compound & symmetry & system & method & volume [Å³/atom] \\
\hline
VTiC & Cm, no. 8 & - & PET-OMAD-S (machine-learned potential) & 11.6 \\
ordered AlP0.75Sb0.25 & R3m, no. 160 & ε_[0001] = +2.4%, uniaxial & PET-MAD-S 1.6 (machine-learned potential) & 22.8 \\
CuIr3 & P4/mmm, no. 123 & - & BEEF-vdW & 14.1 \\
GaB3N3P & R3m & - & HSE12s & 8.6 \\
Ra2SO & Imm2, no. 44 & - & PET-MAD-S 1.6+D3(BJ) (machine-learned potential) & 29.7 \\
BiCaAsO6 & P312, no. 149 & - & PBEsol & 13.1 \\
Al3Ru4Ti & I4/mmm, no. 139 & - & HSE06 & 13.4 \\
In4NSb3 & Cm, no. 8 & - & PET-OMat-S (machine-learned potential) & 30.3 \\
Nb2Ta & Cmmm, no. 65 & - & MS1 & 17.8 \\
ordered Ti2CoAl1.5Ga1.5 & I4/mmm, no. 139 & - & r²SCAN+rVV10 & 14.2 \\
AuAg2 & Cmcm, no. 63 & - & PBEsol & 16.8 \\
Sc2S3 & R-3c & +0.8% biaxial strain in the (11-20) plane & LDA & 20.2 \\
ordered W0.5Mo0.5O3 & R3m, no. 160 & under an applied pressure of 2 GPa & N12 & 13.7 \\
IrRhPt10 & I4/mmm & - & r2SCAN & 15.1 \\
LuAl2Si2 & P-3m1 & +1.6% biaxial strain in the (0001) plane & PET-OMat-S (machine-learned potential) & 19.9 \\
Mo3SnSe2Te6 & P3m1, no. 156 & - & rVV10 & 26.8 \\